DFT results

## cubic titanium trialuminide
EAM (force field) results
remark: doubtful: the cell and its end members may not have kept one structure
energy of mixing from Al and Ti in the Fm-3m structure: -306.3 meV/atom